Formula; Space group; System; Method; Q_Bader(F), q = +1 [e]; Q_Bader(F), q = -1 [e]
BiSbTe3; P2/m; F on Te's site, an ordered alloy, on the 1e site with 2 Sb + 4 Bi neighbours at a mean 3.23 Å; r2SCAN+rVV10; -0.80; -0.82